Calculated properties

1. CuSbSe₃Sn (space group No. 11): r²SCAN+rVV10 minimum copper–selenium bond distance d_min 2.48 angstrom, minimum antimony–selenium bond distance d_min 2.72 angstrom, minimum tin–selenium bond distance d_min 2.94 angstrom
2. Na6Fe2(CO3)4(SO4) (space group Fddd): r²SCAN+U minimum carbon–oxygen bond distance d_min 1.28 angstrom, minimum sulfur–oxygen bond distance d_min 1.49 angstrom, minimum iron–oxygen bond distance d_min 2.09 angstrom, minimum sodium–oxygen bond distance d_min 2.36 angstrom
3. Al₃Ir (space group No. 63): r²SCAN minimum iridium–aluminum bond distance d_min 2.57 angstrom
4. Ag₆Al₂Y (space group No. 123): r²SCAN NN Al–Al separation 2.50 angstrom, minimum silver–aluminum bond distance d_min 2.59 angstrom, NN Ag–Ag separation 2.89 angstrom, minimum yttrium–aluminum bond distance d_min 3.25 angstrom
5. BiFe₆O₂₆P₆ (space group No. 6): r²SCAN+U minimum phosphorus–oxygen bond distance d_min 1.50 angstrom, minimum iron–oxygen bond distance d_min 1.85 angstrom, minimum bismuth–oxygen bond distance d_min 2.25 angstrom
6. AgBr₄CaCs (space group No. 11): r²SCAN+rVV10 minimum silver–bromine bond distance d_min 2.62 angstrom, minimum calcium–bromine bond distance d_min 2.83 angstrom, minimum cesium–bromine bond distance d_min 3.42 angstrom
7. ordered Sr₀.₂₅Ca₀.₇₅Ag (space group No. 25): r²SCAN NN Ag–Ag separation 2.85 angstrom, minimum calcium–silver bond distance d_min 3.16 angstrom, minimum strontium–silver bond distance d_min 3.27 angstrom
8. CaNiSb₂ (space group No. 129): r²SCAN minimum nickel–antimony bond distance d_min 2.52 angstrom, NN Sb–Sb separation 3.07 angstrom, minimum calcium–nickel bond distance d_min 3.28 angstrom
9. ordered Mg₁.₅Zn₀.₅Au (space group No. 123): r²SCAN minimum magnesium–gold bond distance d_min 2.80 angstrom, minimum magnesium–zinc bond distance d_min 2.85 angstrom
10. C₁₄H₁₂Br₂O₆Zn (space group No. 15): r²SCAN+rVV10 minimum hydrogen–oxygen bond distance d_min 0.98 angstrom, minimum hydrogen–carbon bond distance d_min 1.08 angstrom, minimum carbon–oxygen bond distance d_min 1.25 angstrom, NN C–C separation 1.38 angstrom, minimum carbon–bromine bond distance d_min 1.90 angstrom, minimum zinc–oxygen bond distance d_min 1.98 angstrom
11. Au₃Y (space group No. 194): r²SCAN NN Au–Au separation 2.95 angstrom, minimum yttrium–gold bond distance d_min 3.04 angstrom
12. RbPdAsS4 (space group I4/mcm): r²SCAN+rVV10 minimum arsenic–sulfur bond distance d_min 2.18 angstrom, minimum palladium–sulfur bond distance d_min 2.34 angstrom, minimum rubidium–sulfur bond distance d_min 3.42 angstrom
13. C₁₄H₁₄Cl₂N₂O₄ (space group No. 4): r²SCAN+rVV10 minimum hydrogen–nitrogen bond distance d_min 1.02 angstrom, minimum carbon–hydrogen bond distance d_min 1.08 angstrom, minimum carbon–oxygen bond distance d_min 1.21 angstrom, NN C–C separation 1.39 angstrom, minimum carbon–chlorine bond distance d_min 1.77 angstrom
14. Ir₂LaZn₄ (space group No. 136): r²SCAN minimum iridium–zinc bond distance d_min 2.57 angstrom, minimum lanthanum–iridium bond distance d_min 3.06 angstrom
15. MnGa2 (space group P4/mmm): r²SCAN minimum manganese–gallium bond distance d_min 2.53 angstrom
16. Li3ClF2 (space group Immm): r²SCAN minimum lithium–fluorine bond distance d_min 1.94 angstrom, minimum lithium–chlorine bond distance d_min 2.56 angstrom